First-principles data

We ran PBE on Er3Ir11B4 (Cmmm) and found that its shear modulus is 103.6 GPa and its Young's modulus is 272 GPa.

When IrPtSi (F-43m) is calculated with PBE, the formation energy is -0.7 eV per atom.

When orthorhombic MgS4Ta2 (Pnnm) is calculated with DD-r2SCANH with spin-orbit coupling, the excess of the least direct gap over the band gap by DD-r2SCANH is 0.37 eV.

We ran r2SCAN on tetragonal F12Hg7 (P4/mmm) and found that its volume is 15 Å³ per atom.